Formula & System & Theory & Remark & Result \\
\hline
Si(100)-(2×1) passivated with one H per dimer atom (two per dimer) & etch step F2(g) → F (on a further Si) + F (on its neighbour Si), with the surface's Si-Si parted (the first reaction of F2 near the Si-Si dimer bond of (*Si)2(*SiH)SiH; doped with As; As in place of a subsurface Si, two bonds from the site), 1.18 nm² slab cell & r²SCAN+rVV10 & this method missed its lab check on barriers; another bond may react more easily; no saddle was found & E_a from the initial state of the path 0.00 eV \\
amorphous SiO2 with 1.4 free OH per nm² & etch step (*O)2SiF2 + HCl(g) → (*O)SiClF2 + *OH (HCl breaking the Si-O back bond; once the site has reacted with 1 HF), at the Si that starts bonded to F at 1.58, F at 1.58, O at 1.59 and O at 1.60 Å, whose 1.60 Å bond breaks, 1.45 nm² cell & HSE06-D3(BJ)//r²SCAN+rVV10 & r2SCAN+rVV10 missed its lab check on barriers; one patch of a glass that a learned potential made; one site of one small amorphous model; the surface is metastable, as it has a lower form & reaction barrier measured from the adsorbed initial state 1.19 eV; relative TS energy (separated reactants = 0) 0.85 eV; reverse activation energy 0.70 eV; E_a,overall (largest value of later-state energy minus earlier-state energy) 1.19 eV \\